Calculated properties

SrCaTi2O6 [Cmcm]; HSE06; theoretical band gap 3.60 eV
Sn2FeLa6 [#189]; r2SCAN; theoretical band gap 0.00 eV
BaZn2As2O8 [#14]; HSE06; theoretical band gap 5.20 eV
gadolinium scandium oxide [#185]; r2SCANh; theoretical band gap 4.49 eV
Ag2MgSiSe4 [I-42m]; r2SCAN; theoretical band gap 1.24 eV
Ni3Na2O5 [#2]; HSE06; theoretical band gap 1.77 eV
pyrochlore terbium tin oxide; r2SCANh (remark: 4f levels left out); theoretical band gap 4.53 eV
diamond cubic elemental silicon; HSE06+D3; theoretical band gap 1.09 eV; vs observed: band gap 1.12 eV (diamond structure)
BeHCl [Immm]; r2SCAN+rVV10; theoretical band gap 5.15 eV
potassium ammonozincate [#2]; HSE06; theoretical band gap 3.63 eV
SnMgCu2Te4 [#82]; HSE06; theoretical band gap 0.71 eV
GaNa3S3 [#14]; DD-r2SCANH with spin-orbit coupling; theoretical band gap 5.18 eV
BeZnTe2 [#115]; HSE06; theoretical band gap 2.46 eV
ScBi3S6 [#58]; HSE06; theoretical band gap 2.31 eV
SbAs3Te6 [#8]; HSE06; theoretical band gap 0.71 eV
alpha-titanium nitride bromide; HSE06; theoretical band gap 1.57 eV